DFT results

PBE0-D3(BJ)//ωB97X-D3(BJ) gives PtS(g) + e⁻ → Pt(g) + S⁻(g) (remark: not checked against measurements; includes a large, rough spin-orbit shift; a ground state's spin is unsure) a 0 K thermochemical limit for the reaction of 1.95 eV.

ωB97M-V//ωB97X-D3(BJ) predicts that the dissociative attachment process e + SeOF$_4$ → F⁻ + SeOF$_3$ in the gas phase (remark: not checked against measurements) has a 0 K thermochemical limit for the reaction of -0.32 eV.

ωB97M-V//ωB97X-D3(BJ) predicts that the gas-phase dissociative ionization e⁻ + Ru(allyl)Cl(CO)2 → Ru(allyl)(CO)2 + Cl⁺ + 2 e⁻ (remark: not checked against measurements) has a 0 K thermochemical limit for the reaction of 16.06 eV.

PBE0-D3(BJ)//ωB97X-D3(BJ) predicts that the gas-phase electron-impact dissociative ionization e + AlBrI$_2$ → AlBrI⁺ + I + 2e (remark: not checked against measurements) has a 0 K thermochemical limit for the reaction of 10.76 eV.

CCSD(T)//ωB97X-D3(BJ) predicts that the electron-induced heterolytic cleavage ZnH(SH) → Zn(SH)⁺ + H⁻ in the gas phase (remark: not checked against measurements) has a 0 K thermochemical limit for the reaction of 10.77 eV.

r2SCAN-D4//ωB97X-D3(BJ) gives the gas-phase dissociative ionization e⁻ + HfI(NMe2) → HfI⁺ + NMe2 + 2 e⁻ (remark: not checked against measurements) a 0 K thermochemical limit for the reaction of 10.79 eV.

r2SCAN-D4//ωB97X-D3(BJ) gives the gas-phase electron-impact dissociative ionization e + IrOF$_3$ → IrF$_3$⁺ + O + 2e (remark: not checked against measurements; includes a large, rough spin-orbit shift; a ground state's spin is unsure) a 0 K thermochemical limit for the reaction of 15.06 eV.

CCSD(T)//ωB97X-D3(BJ) gives the gas-phase dissociative ionization e⁻ + InF(OH)2 → In(OH)2⁺ + F + 2 e⁻ (remark: not checked against measurements) a 0 K thermochemical limit for the reaction of 12.36 eV.

CCSD(T)//ωB97X-D3(BJ) gives the Rh⁻ + O channel of DEA to gaseous RhO (remark: not checked against measurements; some of this molecule's thresholds have a large triples correction; an atom's spin-orbit lowering may be too small) a 0 K thermochemical limit for the reaction of 2.98 eV.

ωB97M-V//ωB97X-D3(BJ) predicts that the gas-phase dissociative ionization e⁻ + GeCl3(StBu) → GeCl2(StBu)⁺ + Cl + 2 e⁻ (remark: not checked against measurements) has a 0 K thermochemical limit for the reaction of 11.14 eV.

B2GP-PLYP-D3(BJ)//ωB97X-D3(BJ) predicts that the gas-phase ion-pair formation e⁻ + MeCH=NH → CH3CNH⁺ + H⁻ + e⁻ (parent molecule: ethanimine) (remark: not checked against measurements) has a 0 K thermochemical limit for the reaction of 9.60 eV.

B2GP-PLYP-D3(BJ)//ωB97X-D3(BJ) gives the gas-phase electron-impact dissociative ionization e + SnFI$_3$ → SnFI$_2$⁺ + I + 2e (remark: not checked against measurements) a 0 K thermochemical limit for the reaction of 10.50 eV.

r2SCAN-D4//ωB97X-D3(BJ) gives the dissociative attachment process e + MoCl$_5$(AsH$_3$) → Cl⁻ + MoCl$_4$(AsH$_3$) in the gas phase (remark: not checked against measurements) a 0 K thermochemical limit for the reaction of -1.57 eV.

PBE0-D3(BJ)//ωB97X-D3(BJ) gives the gas-phase DEA reaction RuBr$_3$ + e⁻ → RuBr$_2$⁻ + Br (remark: not checked against measurements) a 0 K thermochemical limit for the reaction of -0.57 eV.

PBE0-D3(BJ)//ωB97X-D3(BJ) gives the gas-phase dissociative electron attachment e⁻ + GaH2(OtBu) → GaH(OtBu) + H⁻ (remark: not checked against measurements) a 0 K thermochemical limit for the reaction of 2.60 eV.

r2SCAN-D4//ωB97X-D3(BJ) gives the gas-phase dissociative ionization e⁻ + LaCl3 → LaCl2⁺ + Cl + 2 e⁻ (remark: not checked against measurements) a 0 K thermochemical limit for the reaction of 11.19 eV.